First-principles data

According to r²SCAN+rVV10, the reaction GaCl3(g) → GaCl2* + Cl* (dissociative adsorption; GaCl2 goes to the Sb atom and Cl to the Al atom) at two bonded surface atoms (bare Al and bare Sb) on clean AlSb(110) surface (1.61 nm² slab cell) (remark: the saddle may be that of another motion) has a Bader charge of the reacting Sb atom at the transition state of -1.15 e, a Bader charge of the reacting Al atom at the transition state of 2.00 e, a Bader charge of the reacting Ga atom at the transition state of 0.97 e and a Bader charge of the reacting Cl atom at the transition state of -0.85 e.